Computed values

compound, symmetry, system, experimental value, functional, remark, result
orthorhombic BaAg₂SiSe₂Te₂, Fmm2, "(110) surface plane, 10.9 Å thick", -, DFT-HSE06, -, electron affinity (EA) 3.51 eV
orthorhombic GeSi₂, Fmmm, "indium at the germanium position (next to 2 Ge and 2 Si), 1-in-12 replacement", -, AM05, doubtful: it includes the strain energy of another functional's geometry, substitution energy E_sub 0.86 eV
monoclinic MoAs₂ (molybdenum diarsenide), C2/m, "(010) surface plane, 4.9 Å thick", -, DFT-r2SCAN, -, work function φ 4.79 eV
NbW2S5Te, -, sheet, -, DFT-HSE06, -, N(E) within ~0.4 eV of EF 0.254 states/eV per atom
In8Te3Se3S2, Pm, "neutral S-on-In antisite (site 8 of 8), 32-atom cell", -, HSE06+D3(BJ), -, calculated HOMO-LUMO energy gap ΔEHL 0.484 eV; total spin magnetic moment of the cell 1 μB; maximum spin magnetic moment on a single atom 0.456 μB
CoCu₂Al, -, "(112̄0) surface slab, thickness ≈ 8 Å, Sn substituted for the outermost Al", -, DFT-r2SCAN, -, work function φ 4.34 eV
orthorhombic Ir₂Ni, Immm, "(001) surface plane, 11.7 Å thick", -, rev-vdW-DF2, -, N(E) within ~0.2 eV of EF 1.538 states/eV per atom
orthorhombic ScIn₂S₄, Imma, "tin at the indium position (4-fold site), 1-in-8 replacement", -, DFT-r2SCAN, -, unit-cell edge length a 7.637 Å; b lattice parameter 7.736 Å; c 11.35 Å; average nearest-neighbor distance at the 4-coordinate dopant site 2.734 Å; atomic volume change ΔΩ/Ω0 2.581 %
α-molybdenum monoboride, -, -, "band gap = 0 eV (α, metallic, no gap)", HSE12s, -, calculated electronic band gap 0.00 eV
tetragonal NiCu, I4₁/amd, "(001) surface plane, 5.2 Å thick", -, DFT-HSE06, doubtful, work function φ 4.22 eV
tetragonal NbMoO₄, I4̄m2, "(100) surface plane, 6.0 Å thick", -, DFT-HSE06, doubtful: it includes the strain energy of another functional's geometry, γ_surf 1.21 J/m^2
In2GaSe3, C2/m, -, -, HSE06+D3(BJ), -, calculated largest spacing between adjacent energy levels near the Fermi level 1.724 eV; calculated HOMO-LUMO energy gap ΔEHL 1.724 eV
MoCuAl4, P4/mmm, "(101) surface, 10.1 Å film", -, HISS, -, work function φ 4.45 eV
InAlSb2, P-4m2, "neutral In vacancy, 32-atom cell", -, DFT-PBEsol, doubtful, total spin magnetic moment of the cell 0.012 μB; maximum spin magnetic moment on a single atom 0.000 μB
monoclinic CdHg₂C₃N₆, C2/m, -, -, PET-OMat-S (machine-learned potential), -, highest Gamma-point phonon wavenumber of the calculated cell 1968 1/cm
trigonal Ru₄IrCo₉, P3m1, -, -, MACE-MPA-0 (machine-learned potential), -, isotropic shear modulus μ (Hill approximation) 118.0 GPa; Hill-averaged Young's modulus 302.7 GPa; elastic constant C11 425.1 GPa; elastic constant C12 163.3 GPa; elastic constant C13 126.2 GPa; elastic constant C33 412.1 GPa
tetragonal MoRh₆Ga, P4/mmm, -, -, DFT-r2SCAN, -, ΔHf -0.33 eV/atom
trigonal PtAg₂, P3̄m1, -, -, DFT-r2SCAN, -, unit-cell edge length a 2.818 Å; c 7.119 Å; density 13.94 g/cm³; average nearest-neighbor distance ⟨dNN⟩ 2.818 Å; minimum interatomic distance 2.818 Å
trigonal Ca₂Pd₆Sn, P3̄m1, "(0001) surface plane, 17.9 Å thick", -, r²SCAN+D3(BJ)+SOC, -, γ_surf 1.32 J/m^2
orthorhombic Ti₅Co₆Ni, Immm, -, -, DFT-PBEsol, -, lowest Γ-point phonon frequency excluding acoustic modes (imaginary reported as negative) 115.0 1/cm
orthorhombic ordered Ta₀.₂₅Nb₀.₇₅O₂, Immm, "(001) surface plane, 10.5 Å thick", -, DFT-r2SCAN, -, γ_surf 1.12 J/m^2
rhombohedral Sb₂Se₂Te, R3̄m, "sulfur at the tellurium position, 1-in-7 replacement", -, r²SCAN+D4, -, calculated largest spacing between adjacent energy levels near the Fermi level 0.563 eV; calculated HOMO-LUMO energy gap ΔEHL 0.563 eV
YCu3P2, P-1, -, -, DFT-HSE06, -, N(E) within ~0.4 eV of EF 0.180 states/eV per atom
Ag6Cu, R-3m, "(11-20) surface, 5.7 Å film", -, EAM (force field), -, γ_surf 1.03 J/m^2